First-principles data

| compound | symmetry | system | method | remark | result |
|---|---|---|---|---|---|
| In2Al2NP3 | No. 38 | under biaxial strain of -1.5% in the (001) plane | GGA-PBEsol | - | energy relative to the unstrained cell 3.043 meV/atom; mean in-plane stress, positive in tension -1.665 GPa |
| MgNi2Cu3 | No. 191 | - | AM05 | - | density of states within about 0.2 eV of the Fermi level 0.508 states/eV per atom |
| MgHfAg4 | No. 65 | - | GGA-PBEsol | without LO-TO splitting | highest zone-center phonon 237 cm-1 |
| AgCu | No. 221 | lattice parameters set to PdCu values | HSE | - | density of states within about 0.2 eV of the Fermi level 0.227 states/eV per atom |
| Ca3PBr3 | No. 221 | uniaxial strain ε = -1.5% along [001] | HSE | - | calculated band gap 2.5 eV |
| Zr2VMo2 | No. 166 | - | r²SCAN | - | volume 18 Å³/atom |
| KRhF6 | No. 148 | under 15 GPa | r²SCAN | - | magnetic moment 0.2 μB/atom |
| Mg2AgAlSe4 | No. 121 | under biaxial strain of +0.8% in the (001) plane | TPSS | - | calculated band gap 1.9 eV |
| LaYO2 | No. 166 | - | GAM | - | formation energy -2.5 eV/atom |
| ZnHg3S4 | No. 38 | lattice parameters set to ZnHg3Se4 values | HSE | - | calculated smallest direct gap 0.729 eV |
| Cs2ThAu2Se4 | No. 12 | - | r2SCANh | - | calculated band gap 2.2 eV |
| wurtzite AlAs | No. 186 | uniaxial strain ε = -3.6% along [0001] | SG4 | - | energy relative to the unstrained cell 12.15 meV/atom; uniaxial stress, positive in tension -4.674 GPa |